DFT results

Task: estimate the optB88-vdW//rev-vdW-DF2 result for atomic oxygen adsorbed on ruthenium (10$\bar{1}$1) (remark: the same calculation in rev-vdW-DF2 missed its lab check).
Answer: E$_{form}$ using H$_{2}$O gas and H$_{2}$ gas as references -0.75 eV

Q: What does DD-r2SCAN give for lithium at the zinc position in indium gallium zinc oxide InGaZnO$_{4}$ in P2/m, #10 (no cation disorder, net spin moment per supercell 1 μB in charge state 0 and 0 μB in charge state -1) (remark: from an extrapolated curve; such values missed their lab check)?
A: The E(q = 0, R$_{eq}$ of q = -1) − E(q = 0, R$_{eq}$ of q = 0) is 1.42 eV and the dimensionless Huang–Rhys coupling constant S for the defect relaxing in charge state 0 from its charge -1 geometry is 49.

Task: estimate the B2GP-PLYP-D3(BJ)//ωB97X-D3(BJ) result for the gas-phase dissociative electron attachment e⁻ + TeH(tBu) → TeH + tBu⁻ (remark: not checked against measurements).
Answer: thermochemical reaction threshold ΔE(0 K) 2.13 eV

Task: estimate the DD-r2SCAN result for interstitial oxygen neighboring phosphorus at the silicon position in low quartz (SiO$_{2}$) (minimum-energy configuration at every charge state) (remark: not checked against measurements).
Answer: trace of the relaxation volume tensor for q = +1, E$_{F}$ at the VBM 5.3 Å3, trace of the relaxation volume tensor for q = +1, E$_{F}$ at the CBM 25.9 Å3, ∂E^f/∂ε$_{biax}$, (001) plane, tensile ε > 0, q = +1, E$_{F}$ = VBM 15 meV/%, strain derivative of the defect formation energy for uniaxial stress along [100] (tensile strain positive), charge state +1, E$_{F}$ at the VBM, minimum over defect orientations 0 meV/% and max. dE_f/dε over orientations (uniaxial stress ∥ [100], tensile ε > 0, q = +1, E$_{F}$ = E$_{VBM}$) 12 meV/%

Task: estimate the RPBE + dilute-defect thermodynamics with r2SCAN vibrations result for Al vacancy in Al6Re in Cmcm (site of multiplicity 8 and symmetry m..) (remark: the same calculation in r2SCAN missed its lab check on diffusion in compounds).
Answer: log10 c$_{eq}$ (per lattice site) at 400 °C, stoichiometric composition -8.4, base-10 logarithm of the equilibrium number of defects per lattice site at 400 °C in off-stoichiometric material with 0.2 at.% excess aluminum -9.4 and base-10 logarithm of the equilibrium number of defects per lattice site at 400 °C in off-stoichiometric material with 0.2 at.% excess rhenium -7.1

Task: estimate the ωB97M-V/SMD//B3LYP-D4 result for the aqueous cleavage of the Si-N bond of SiH-NH at a corner of the cage Si4(NH)6, whose other corners bear H (a cluster model of silicon nitride) by water (+3 explicit H2O, pure H2O, direct, no adduct, not the lowest path found) (remark: this method missed its lab check; ωB97M-V's Si-N barriers are far below those from measured etch rates).
Answer: ΔG‡ at 25 °C (maximum rise in G from the reactants or any prior minimum) 81.5 kJ mol⁻¹

Task: estimate the a collision-limit estimate on PBE0-D3(BJ) result for the gas-phase reaction GeMe3F → GeMe3 + F (remark: not checked against measurements).
Answer: log10 of an upper bound on the high-pressure rate constant in s⁻¹ at 200 °C -42.8, log10 of an upper bound on the high-pressure rate constant in s⁻¹ at 300 °C -32.3 and log10 of an upper bound on the high-pressure rate constant in s⁻¹ at 400 °C -24.9

Q: What does LAK on r2SCAN geometries give for an In atom (bonded to 5 O; to 6 O without the defect; 3.31 Å from the defect) at interstitial H (charge +1; as a hydroxyl; nearest metals In at 2.6 Å, Zn at 2.6 Å, In at 2.7 Å, In at 2.9 Å and In at 3.0 Å) in amorphous In-Zn mixed oxide with a molar In-to-Zn ratio of 1:1 (remark: such values missed their lab check, which had only other elements; a learned potential made the glass; includes a lasting rearrangement of the glass)?
A: The ¹¹⁵In C_Q is -149 MHz.

Task: estimate the r2SCAN result for interstitial He at the coherent twin boundary on (111) in InAs in F-43m (a rotation twin, charge 0) (remark: not checked against measurements).
Answer: ΔE$_{seg}$, most favourable site in the fault, negative values favouring segregation -0.164 eV

Task: estimate the DD-RSH-CAM result for Pt on C's site in C in Fd-3m (remark: a charge may not be stable).
Answer: minimum stable charge state -2 e

Task: estimate the rev-vdW-DF2 result for adsorbed CH$_{3}$CH$_{2}$CH$_{2}$C on Al-terminated Al$_{3}$Ti(110).
Answer: shortest C-Al distance (adsorbate C, surface Al) 2.00 Å, shortest C-Ti distance (adsorbate C, surface Ti) 2.08 Å and longest C–C bond in the adsorbed species 1.54 Å

Task: estimate the B2GP-PLYP-D3(BJ)//ωB97X-D3(BJ) result for the unimolecular decomposition of HfHCl$_{2}$(g) to HfHCl(g) and Cl(g) (remark: not checked against measurements).
Answer: BDE at 0 K 5.44 eV

Task: estimate the r2SCAN result for Ni on N's site in TiAlN2 in I41/amd (an ordered alloy) (remark: not checked against measurements).
Answer: E$_{sol}$(Ni) vs. bulk Ni and N$_{2}$ 7.34 eV

Task: estimate the HSE06 result for the cobalt interstitial neighboring substitutional germanium in Si (charge +1, spin 1, about C2v symmetry, nucleus: Si with 4 Si at 2.35 to 2.36 Å, 4.52 Å from the atom with the most spin, mean of 4 alike) (remark: the isotropic part lacks core polarization).
Answer: smallest-magnitude principal value of the ²⁹Si hyperfine tensor -3.16 MHz, ²⁹Si principal hyperfine coupling constant (intermediate in magnitude) -3.30 MHz and largest-magnitude principal value of the ²⁹Si hyperfine tensor -4.76 MHz

Task: estimate the HSE06 result for osmium at the silicon position in beta-Si$_{3}$N$_{4}$ (spin-polarized, total moment 0 μB at charge state 0 and 1 μB at charge state -1) (remark: such barriers missed their lab check, and real ones can be far lower).
Answer: Marcus barrier for conduction-band electron capture by the 0 charge state 0.71 eV, classical hole capture barrier at charge -1 from the configuration coordinate diagram 2.33 eV and Marcus activation energy for hole capture by the defect in charge state -1 2.09 eV

Q: What does rev-vdW-DF2 give for the surface reaction [Al(CH$_{3}$CH(CH$_{2}$)CH$_{3}$)F]_ad → [Al(CH$_{3}$CH(CH$_{2}$)CH$_{3}$)]_ad + F_ad on γ-TiAl(110) terminated by Al (remark: this method puts whole depositions too far uphill)?
A: The reaction energy relative to isolated adsorbed species, without coadsorbate interactions is 0.31 eV.